AM05 predicts that Ni$_2$CuAl$_4$ intermetallic (R$\bar{3}$m) has a volume of 14.8 Å^3/atom.
GGA-PBEsol predicts that SrCu4Ge3 (P4/mmm) has a volume of 16.6 Å^3/atom.
HSE06 hybrid DFT predicts that ScAg5As (P4/mmm) (-1% biaxial strain in the (001) plane) has a volume of 19.5 Å^3/atom.
GGA-PBEsol predicts that Fe$_2$Pd$_{12}$ZnHg intermetallic (I4/mmm) (↑↓↑↓ spin stacking of (101) planes) has a volume of 14.5 Å^3/atom.